Formula & System & Functional & Remark & Result \\
\hline
F$_2$/Ge(100)-(2×1)-Cl (one Cl bonded to each dimer atom) & coverage 0.78 per nm², reacted: split into 2 × F (on Ge), 1 F-F bond opened & ωB97M-V//r2SCAN+rVV10 & not checked against measurements; other products may be lower & energy of reactive adsorption from the gas phase, negative for exothermic adsorption -6.66 eV \\
Si nitride Si-N bond cleavage by NH$_2$O⁻ (SiF$_3$-NHSiH$_3$ cluster, aqueous phase) & 3 additional explicit water molecules, 1 M etchant, associative mechanism & ωB97M-V/C-PCM//B3LYP-D4 & this method missed its lab check & free energy of the pre-reaction complex with respect to the isolated reactants at 25 °C -6.9 kJ/mol; first transition-state free energy with respect to infinitely separated reactants (silicon–nitrogen bond formation and hydrogen transfer, 25 °C) 5.5 kJ/mol; ΔG for forming the first intermediate, an adduct, from the separate reactants at 25 °C -42.5 kJ/mol; Gibbs energy of the second transition state relative to the separated reactants (Si-O forms and Si-N breaks, 25 °C) -23.9 kJ/mol; relative Gibbs energy of the adduct INT2 (25 °C, separated reactants as zero) -76.6 kJ/mol; TS3 free energy referenced to the free reactants (Si-O bond making, 25 °C) -43.7 kJ/mol \\
CH$_3$N(CH)CH$_2$CN(CH$_2$)CH$_3$(a) → CH$_3$N(CH)CH$_2$CN(CH)CH$_3$(a) + H(a) on the Co(0001) facet & - & optB88-vdW//rev-vdW-DF2 & the same calculation in rev-vdW-DF2 missed its lab check; the program warned about an electronic state & E$_{TS}$ − E$_{IS}$, with the adsorbed reactant as initial state 0.41 eV \\
B1-phase Al$_{0.67}$Sc$_{0.33}$N with Gd occupying 8.33% of cation sites & cell and ions relaxed to zero stress, single Al$_{28}$Sc$_{16}$Gd$_4$N$_{48}$ SQS cell & r2SCAN & not checked against measurements & lattice parameter a 4.324 Å \\